First-principles data

GaFe₃O₆ (gallium iron oxide) (space group #146) | PBE+U | orientationally averaged effective hole mass (harmonic average) 1.810 m₀ | maximum local spin moment 4.211 Bohr magnetons
Sr₂CaMoO₆ (strontium calcium molybdenum oxide) (space group #225), external pressure of 4.5 GPa | PBE (remark: doubtful) | orientationally averaged effective hole mass (harmonic average) 1.562 m₀
SrCaMg4Bi4 (space group P2/m) | PBE | orientationally averaged effective hole mass (harmonic average) 0.106 m₀
HfSn₂S₃Se₃, free-standing 2D crystal | r²SCAN | orientationally averaged effective hole mass (harmonic average) 0.275 m₀